Compound & Symmetry & System & Theory & Remark & Result \\
\hline
Cd$_{3}$S$_{2}$O & Cc, No. 9 & - & r²SCAN & - & harmonic mean of the directional hole effective masses 0.410 m0; mixing enthalpy with respect to P63mc CdO and P63mc CdS 28.32 meV atom⁻¹ \\
CaTi2N3 & Immm & (010) surface, 4.1 Å film & r²SCAN & - & electronic DOS in a window of about ±0.2 eV centered on the Fermi energy 0.474 states/eV per atom \\
MnFe$_{14}$Ge & Cmmm, No. 65 & - & r²SCAN & - & electronic DOS in a window of about ±0.4 eV centered on the Fermi energy 0.696 states/eV per atom; spin polarization near E$_{F}$ -45.36 %; largest single-site spin moment (m$_{max}$) 3.118 μB \\
V$_{3}$S$_{4}$ & P6$_{3}$/m, No. 176 & $\mathrm{P_{S}}$ (4-fold site), substitution level 1/16 & PBEsol & - & energy of substitution 1.10 eV \\
DyAgTe2 & P-421m & - & N12-SX & - & net spin moment 1.25 μB/atom \\
KRbMnF5 & Pmmm & - & HSE06 & doubtful: two programs disagree under PBEsol & a-axis lattice constant 4.148 angstrom \\
Zr$_{4}$TiSn$_{3}$O$_{16}$ & Pmm2, No. 25 & - & rigid-ion Morse (force field) & - & Θ$_{D}$ (elastic) 641.5 K \\
WMo$_{2}$Ge$_{6}$(010) surface & Immm, No. 71 & thickness t = 4.1 Å & r²SCAN & - & work function φ 4.60 eV \\